## B_Si at the a-Hf0.50Si0.50/Si contact (plane 2, site 2, 4 Si neighbours, sample 1)
r2SCAN meta-GGA results
volume added by the dopant: -10.4 Å³
energy left once the dopant is taken out: 0.00036 eV
volume change left once the dopant is taken out, in size: 0.077 Å³

## carbon interstitial at site 3 (1 Ti and 4 Si neighbours) in an amorphous Ti0.50Si0.50 contact layer on silicon (sample 2)
r2SCAN (our DFT code, unrelaxed) results
segregation energy from the bulk: 0.131 eV
shift of the electron barrier: 0.00798 eV

## oxygen on Hf(0001)
the mean of r2SCAN and BEEF-vdW results
O adsorption energy at 1/4 ML: -6.23 eV
O adsorption energy from 1/4 to 1/2 ML: -6.05 eV
O adsorption energy from 1/2 to 1 ML: -5.31 eV
upright O vibration at 1/4 ML: 447 cm⁻¹
energy of swapping the top two layers under oxygen: 0.00 eV/atom

## S for Si in plane 1 (site 1, with 2 Ti and 3 Si as neighbours) at a contact of amorphous Ti0.50Si0.50 on Si, wide sample 1
a tunnelling model on r2SCAN (VASP, unrelaxed) results
log10 of the contact resistivity in Ω cm²: -9.39

## sample 1 of Si0.5Ge0.5 contacted by amorphous Ti0.62(Si,Ge)0.38 with the Si atom at site 2 of plane 4 (adjacent to 2 Ge and 2 Si) replaced by C
HSE06 with spin–orbit coupling (our DFT code) results
segregation energy from the bulk: -0.177 eV
shift of the electron barrier: 0.0531 eV

## chemisorbed oxygen on Cu(111) with +5.58% lattice strain
PET-MAD (a learned potential) results
O adsorption energy at 1/4 ML: -2.97 eV
O adsorption energy from 1/4 to 1/2 ML: -1.87 eV
O adsorption energy from 1/2 to 1 ML: -0.171 eV
upright O vibration at 1/4 ML: 401 cm⁻¹

## Σ3(111) grain boundary in Mo, second form, with its tight atom taken out, in a 2-fold cell
PET-MAD (a learned potential) results
segregation energy per defect: -2.70 eV
boundary energy: 2.14 J/m²
excess volume: 0.224 Å

## In_Si defect coordinated to 1 Ti and 4 Si at site 4 in plane 2 of Si/a-Ti0.50Si0.50 junction sample 19
r2SCAN meta-GGA results
volume added by the dopant: 7.42 Å³
energy left once the dopant is taken out: 0.00047 eV
volume change left once the dopant is taken out, in size: 0.0089 Å³

## substitutional As on Si site 1 of plane 4, with 4 Si nearest neighbors, in wide sample 5 of an amorphous Ti0.50Si0.50 contact to Si
HSE06 with spin–orbit coupling results
segregation energy from the bulk: -0.607 eV
shift of the electron barrier: -0.505 eV

## ruthenium (10-15) grain boundary in its second configuration with one tight site vacant per 2-fold cell
PET-MAD (a learned potential) results
segregation energy per defect: -0.45 eV
boundary energy: 2.12 J/m²
excess volume: 0.346 Å

## C2F4 elimination from HF2Si–CF2CF3
OrbMol (a learned potential, on PBE0 structures) results
barrier: 1.848 eV
reaction energy: -0.141 eV

## a-Ti0.33(Si,Ge)0.67/Si0.5Ge0.5 junction (sample 3) with one Ge atom of the amorphous film (site 5, next to 3 Ti and 2 Si) replaced by As
PET-MAD (a learned potential, unrelaxed) results
segregation energy from the bulk: -0.714 eV